{"formula": "amorphous In-Ga-Zn-O (In:Ga:Zn = 1:3:6)", "case": "Zn atom (bonded to 4 O; 2.31 Å from the defect) at interstitial H (charge +1; as a hydroxyl; nearest metals Zn at 2.3 Å, Zn at 2.4 Å, Zn at 2.8 Å, Zn at 2.9 Å and In at 2.9 Å)", "xc": "LAK on r2SCAN geometries", "remark": "such values missed their lab check; a learned potential made the glass; the sign means little, as η is near 1", "⁶⁷Zn quadrupole coupling C_Q (eQV_zz/h) [MHz]": -15.3}
{"formula": "amorphous In-Ga oxide (In:Ga = 1:1)", "case": "In atom (bonded to 6 O at 2.15 to 2.34 Å), defect-free, quenched sample 6", "xc": "LAK on r2SCAN geometries", "remark": "such values missed their lab check, which had only other elements; a learned potential made the glass; the sign means little, as η is near 1", "¹¹⁵In nuclear quadrupole coupling constant (C_Q) [MHz]": -151}
{"formula": "bare Mo(110)", "case": "band of the antisymmetric Mo-C stretch of C bonded to three Mo, O and W (the highest in wavenumber of 3 such; one mode per cell) at the reacting site after the step W(CO)6 → W(CO)5* + CO*, 1.1 nm² cell", "xc": "r2SCAN+rVV10", "remark": "not checked against measurements; the product may have lower forms", "per-cell infrared absorption intensity for light polarized normal to the surface [km/mol]": 1.4}
{"formula": "hydroxylated monoclinic HfO2(001) (bridging OH density 7.6 nm⁻²)", "case": "band of the O-H stretch of hydrogen-bonded OH bonded to two Hf (the highest in wavenumber of 3 such; one mode per cell) at the reacting site before the step O-H* + (O)2HfCl2* → (O)3HfCl* + HCl (earlier: HfCl4 binds at O-H and loses Cl as HCl, then the grafted group loses Cl as HCl to another O-H; one surface proton had also moved), supercell cross-section 1.1 nm²", "xc": "r2SCAN+rVV10", "remark": "not checked against measurements", "per-cell infrared absorption intensity for light polarized normal to the surface [km/mol]": 2.7}
{"formula": "bare Pt(111)", "case": "surface Pt atom (bonded to 9 Pt, and to C of the adsorbate; 0.1 Å above the adsorbate-free surface's top heavy atom; one of 5 alike) beside the adsorbed product of the step W(CO)6 → W(CO)5* + CO*, coverage 0.94 per nm²", "xc": "r2SCAN ΔSCF on r2SCAN+rVV10 geometries", "remark": "its lab check passed, but had no case like this; the program warned about the relaxation's electronic state; the product may have lower forms", "Pt 4f7/2 core-level binding energy (CLBE, Fermi-level reference, aligned to one measured peak) [eV]": 71.17, "Pt 4f7/2 chemical shift referenced to the substrate's own Pt 4f7/2 line [eV]": 0.11, "Pt 4f7/2 CLS in the initial-state approximation, relative to the substrate peak [eV]": -0.23, "final-state relaxation term in BE(Pt 4f7/2) − BE(substrate Pt 4f7/2) [eV]": 0.34}
{"formula": "amorphous In-Ga-Zn-O (In:Ga:Zn = 1:2:1)", "case": "O atom (bonded to 1 In and 3 Zn; 3.52 Å from the defect) at an O vacancy (charge 0; the missing O was bonded to 2 In, 1 Ga and 1 Zn; nearest metals Zn at 1.7 Å, In at 2.1 Å, In at 2.1 Å, Ga at 2.5 Å and In at 3.3 Å)", "xc": "r²SCAN", "remark": "such values missed their lab check; a learned potential made the glass", "¹⁷O quadrupole coupling constant (C_Q) [MHz]": 2.42, "η (EFG)": 0.85}
{"formula": "amorphous GaZnO_x (Ga/Zn = 2/1)", "case": "O atom (bonded to 2 Ga and 1 Zn at 1.82 to 1.98 Å), undefected host, quenched structure no. 6", "xc": "r2SCAN with semicore states", "remark": "such values missed their lab check; a learned potential made the glass", "¹⁷O quadrupole coupling constant (C_Q) [MHz]": 5.73}
{"formula": "4H-CSi", "sg": "P63mc", "case": "Pd-on-C substitution, 4H host, defect with net charge +2 on the hexagonal carbon lattice site", "xc": "HSE06 (partly with r2SCAN force constants) + T-matrix", "remark": "not checked against measurements; the defect's scattering is probably a little low; a charged defect's resonance can depend on the cell's size; from a small supercell, whose images affect the defect strongly", "lowest resonant phonon-scattering frequency, sharp or broad, from the scattering phase shifts [THz]": 1.7}
{"formula": "monoclinic ZrO2", "sg": "P21/c", "case": "Nb on Zr's site next to Si on Zr's site, charge -1, spin 1, about C1 symmetry, nucleus: Zr with 7 O at 2.07 to 2.26 Å, 3.45 Å from the atom with the most spin", "xc": "HSE06", "remark": "hardly checked against measurements for such a metal; the isotropic part is numerically unsure by about 3 MHz; the isotropic part lacks core polarization", "a_iso(⁹¹Zr) [MHz]": -3.75}
{"formula": "SiH3Cl adsorbed on Si-terminated Mo3Si(110) precovered with 17.7 F per nm²", "case": "cell cross-section 1.35 nm^2", "xc": "RPBE//rev-vdW-DF2", "remark": "the same calculation in rev-vdW-DF2 missed its lab check on clean surfaces; the surface itself rearranges", "ΔE_ads (negative for stable adsorption) [eV]": 0.11}
{"formula": "Nb(110) slab, initially bare, with O surface coverage of 9.8 atoms per square nanometre", "case": "reaction 1/2 O2(g) → O(surface), 0.92 nm^2 surface supercell", "xc": "RPBE//r2SCAN+rVV10", "remark": "r2SCAN+rVV10 missed its lab check", "mean energy change of the reaction on going from zero to this coverage [eV]": -4.21, "average reaction energy from 6.5 per nm² to this coverage [eV]": -3.82}
{"formula": "amorphous GaZnO_x (Ga/Zn = 1/5)", "case": "12 O atoms (those within 4 Å of the defect) at an O vacancy holding one H (charge +1; as H on metal; the missing O was bonded to 4 Zn; nearest metals Zn at 1.9 Å, Zn at 2.0 Å, Zn at 2.0 Å, Zn at 2.4 Å and Zn at 3.1 Å)", "xc": "r²SCAN", "remark": "not checked against measurements; a learned potential made the glass; without the cell's charged background, about 0.2 eV higher per unit of positive charge", "mean initial-state O 1s core-level shift (CLS) in binding energy vs. the same atoms without the defect [eV]": -0.02}